[rSCAN] YScAu2Ge2 (space group P3m1) (remark: doubtful: it includes the strain energy of another functional's geometry): formation enthalpy = -0.85 eV/atom
[DFT (LDA)] BaRbSb (space group P6_3/mmc, hexagonal) (remark: without LO-TO splitting): highest optical phonon frequency at Γ = 145 cm^-1
[DFT-PBEsol] Ag2MgS4Sn (space group P-42m, tetragonal): cell volume per atom = 23.2 Å³/atom
[SCAN] Zr2VB4 (space group Immm) (remark: doubtful: it includes the strain energy of another functional's geometry): formation enthalpy = -0.69 eV/atom